Q: What does r2SCAN ΔSCF give for the metal atom (of those within 4 Å) whose 1s level changes most at an O vacancy (charge +2) in non-crystalline In–Ga–Zn oxide with [In]:[Ga]:[Zn] = 2:1:1 (remark: not checked against measurements; a learned potential made the glass; without the cell's charged background, about 0.2 eV higher per unit of positive charge; some sites include a lasting rearrangement of the glass)?
A: The In 3d core-level shift (CLS) averaged over 17 In sites and referenced to the mean In binding energy in the defect-free film is 0.40 eV, the lowest In 3d binding energy shift among 17 In sites with respect to the In average in the defect-free film is -0.77 eV, the ΔBE(In 3d) relative to the In mean in the defect-free film (max of 17 In sites) is 0.81 eV and the In 3d core-level shift (CLS) averaged over the 9 sites with 5 O as bonded neighbours and referenced to the mean In binding energy in the defect-free film is 0.38 eV.

Task: estimate the r2SCAN ΔSCF result for an In atom (neighbours O at 2.11, 2.15, 2.25, 2.30 and 2.55 Å; H at 1.80 Å; nearest metal In at 3.15 Å; 1.8 Å from the defect) at an O vacancy holding one H (charge -1; as H on metal; the missing O was bonded to 4 In; nearest metals In at 1.9 Å, In at 1.9 Å, In at 2.2 Å, In at 2.7 Å and In at 3.9 Å) in amorphous In-Ga-Zn oxide (In:Ga:Zn = 4:1:1) (remark: not checked against measurements; a learned potential made the glass; it may ionize in a larger cell; metals trap two of the electrons, and in HSE06 such forms are almost never as stable as charge +1; without the cell's charged background, about 0.2 eV higher per unit of positive charge).
Answer: XPS chemical shift ΔE$_{b}$ of the In 3d level relative to its mean in the defect-free film -0.08 eV

Task: estimate the HSE06 ΔSCF on r2SCAN geometries result for an In atom (with a share of the trapped electrons; neighbours O at 2.09, 2.17, 2.26 and 2.31 Å; nearest metal In at 2.85 Å; 1.78 Å from the defect) at an O vacancy (charge 0; the missing O was bonded to 4 In; nearest metals In at 1.8 Å, In at 1.9 Å, In at 2.3 Å, In at 2.8 Å and Zn at 3.8 Å) in amorphous In-Ga-Zn oxide (In:Ga:Zn = 3:1:1) (remark: not checked against measurements; a learned potential made the glass; the structure isn't a minimum in HSE06; includes a lasting rearrangement of the glass).
Answer: XPS chemical shift ΔE$_{b}$ of the In 3d level relative to its mean in the defect-free film -0.12 eV

Task: estimate the LAK ΔSCF on r2SCAN geometries result for an In atom (with a share of the trapped electrons; neighbours O at 2.11, 2.12 and 2.12 Å; nearest metal In at 2.70 Å; 3.25 Å from the defect) at interstitial H (charge -1; as a hydroxyl; nearest metals Ga at 2.4 Å, Ga at 2.5 Å, In at 2.6 Å, Ga at 2.8 Å and In at 3.2 Å) in amorphous In-Ga-Zn oxide (In:Ga:Zn = 2:3:1) (remark: not checked against measurements; a learned potential made the glass; the structure isn't a minimum in HSE06; metals trap two of the electrons, and in HSE06 such forms are almost never as stable as charge +1; without the cell's charged background, about 0.2 eV higher per unit of positive charge).
Answer: XPS chemical shift ΔE$_{b}$ of the In 3d level relative to its mean in the defect-free film -0.32 eV

Task: estimate the r2SCAN ΔSCF result for an In atom (neighbours O at 2.08, 2.08, 2.13, 2.19 and 2.23 Å; nearest metal Ga at 3.00 Å; 2.73 Å from the defect) at interstitial H (charge +1; as a hydroxyl; nearest metals Ga at 2.3 Å, Ga at 2.5 Å, In at 2.7 Å, In at 2.8 Å and Ga at 3.3 Å) in amorphous In-Ga oxide (In:Ga = 1:1) (remark: not checked against measurements; a learned potential made the glass; includes a lasting rearrangement of the glass; without the cell's charged background, about 0.2 eV higher per unit of positive charge).
Answer: XPS chemical shift ΔE$_{b}$ of the In 3d level relative to its mean in the defect-free film 0.42 eV

Task: estimate the LAK ΔSCF on r2SCAN geometries result for an In atom (neighbours O at 2.06, 2.09, 2.20, 2.25, 2.30 and 2.31 Å; nearest metal Zn at 2.85 Å) in amorphous In-Zn oxide (In:Zn = 1:5) (defect-free, quenched sample 3) (remark: not checked against measurements; a learned potential made the glass).
Answer: XPS chemical shift ΔE$_{b}$ of the In 3d level relative to its mean in the defect-free film -0.36 eV

Q: What does r2SCAN ΔSCF give for an In atom (neighbours O at 2.08, 2.16, 2.20 and 2.29 Å; H at 1.73 Å; nearest metal In at 3.26 Å; 1.73 Å from the defect) at two interstitial H from a split H2 (charge 0; as one H on metal and a hydroxyl; the metals nearest to either H are In at 1.7 Å, Ga at 2.5 Å, In at 2.7 Å, In at 2.8 Å and In at 3.0 Å) in amorphous In-Ga mixed oxide with a molar In-to-Ga ratio of 2:1 (remark: not checked against measurements; a learned potential made the glass)?
A: The XPS chemical shift ΔE$_{b}$ of the In 3d level relative to its mean in the defect-free film is -0.10 eV.

Task: estimate the r2SCAN ΔSCF result for an In atom (with a share of the trapped electrons; neighbours O at 2.07, 2.11 and 2.15 Å; nearest metal In at 2.94 Å; 3.76 Å from the defect) at an O vacancy holding one H (charge -1; as H on metal; the missing O was bonded to 3 In and 1 Zn; nearest metals In at 1.8 Å, In at 2.3 Å, Zn at 2.7 Å, In at 3.7 Å and In at 3.8 Å) in amorphous In-Zn oxide (In:Zn = 2:1) (remark: not checked against measurements; a learned potential made the glass; it may ionize in a larger cell; metals trap two of the electrons, and in HSE06 such forms are almost never as stable as charge +1; without the cell's charged background, about 0.2 eV higher per unit of positive charge).
Answer: XPS chemical shift ΔE$_{b}$ of the In 3d level relative to its mean in the defect-free film -0.57 eV